Q: What does r2SCAN ΔSCF on r2SCAN+rVV10 geometries give for a surface Hf atom (bonded to 6 O, and to O of the adsorbate; 1.9 Å below the adsorbate-free surface's top heavy atom) beside the adsorbed product of the step O-Hf(NEt2)3* + H2O → O-Hf(NEt2)2(OH)* + HNEt2 (earlier: Hf(NEt2)4 binds at O-H and loses NEt2 as HNEt2) on hydroxylated monoclinic HfO₂(1̄11) surface (2.3 terminal OH/nm², 2.3 bridging OH/nm²) (surface concentration Γ = 0.76 nm⁻²) (remark: its lab check passed, but had no case like this; the product may have lower forms; less sure for a transition metal in a compound)?
A: The core-level Hf 4f7/2 binding-energy shift (relative to the substrate's own line) is -0.02 eV, the initial-state part of the Hf 4f7/2 shift (relative to the substrate's own line) is -0.08 eV and the final-state (screening) part of the Hf 4f7/2 shift (relative to the substrate's own line) is 0.06 eV.

Task: estimate the r2SCAN ΔSCF on r2SCAN+rVV10 geometries result for a Hf atom (in C6H19GaHfN3O2; bonded to O and 3 N) of the adsorbed product of the step Ga-O-H* + Hf(NMe2)4 → Ga-O-Hf(NMe2)3* + HNMe2 (earlier: GaMe3 binds at O-H and loses Me as CH4, then H2O replaces the grafted group's Me with OH, releasing CH4 (twice)) on α-cristobalite SiO2(101) with 4.9 single silanols per nm² (coverage 0.61 per nm²) (remark: not checked against measurements; the product may have lower forms; less sure for a transition metal in a compound).
Answer: core-level Hf 4f7/2 binding-energy shift (relative to Hf bonded to 4 N in gaseous Hf(NMe2)4) 0.63 eV, initial-state part of the Hf 4f7/2 shift (relative to Hf bonded to 4 N in gaseous Hf(NMe2)4) 1.04 eV and final-state (screening) part of the Hf 4f7/2 shift (relative to Hf bonded to 4 N in gaseous Hf(NMe2)4) -0.41 eV

Q: What does r2SCAN ΔSCF on r2SCAN+rVV10 geometries give for a Hf atom (bonded to 4 O, and to N of the surface) of intact adsorbed Hf(OEt)4 on NH₂/NH-terminated β-Si₃N₄(0001) with 6.0 NH₂ nm⁻² and 6.0 NH nm⁻² (surface concentration Γ = 0.67 nm⁻²) (remark: not checked against measurements; less sure for a transition metal in a compound)?
A: The core-level Hf 4f7/2 binding-energy shift (relative to Hf bonded to 4 O in gaseous Hf(OEt)4) is -1.25 eV, the initial-state part of the Hf 4f7/2 shift (relative to Hf bonded to 4 O in gaseous Hf(OEt)4) is -0.36 eV and the final-state (screening) part of the Hf 4f7/2 shift (relative to Hf bonded to 4 O in gaseous Hf(OEt)4) is -0.89 eV.